Crystal, Space group, Case, Functional, Remark, Result, experimental value
MgCd2ZnS4, Pm, "neutral Cu interstitial, 32-atom cell", r²SCAN, -, theoretical width of the largest electronic gap close to EF 1.742 eV; theoretical energy separation between the highest filled and lowest empty states 0.000 eV, -
GaAlNP, P3m1, -, HSE03, -, theoretical E_gap 0.00 eV, -
BiSbSe2Te, R3m, "sheet, 1 layer", GGA-PBEsol, -, ionisation energy 5.45 eV, -
orthorhombic In4Ni(110) slab, Ccce, d_slab = 10.9 Å, GGA-PBEsol, -, E_vac − EF 4.01 eV, -
InTe, Pnnm, -, GGA-PBE, -, ΔHf -0.27 eV/atom, InTe (I4/mcm): formation enthalpy -17.2 kcal/mol (298 K)
trigonal Ga2NP, P3m1, -, GGA-PBE, -, average volume per atom 16.1 Å³/atom, -
monoclinic Sb4Se3Te2S, Pm, -, PBE+D3(BJ), -, bulk modulus K 37 GPa, -
EuO, Fm-3m, "(110) surface, 8.8 Å film", r²SCAN, doubtful: it includes the strain energy of another functional's geometry, surface energy γ 1.17 J m-2, -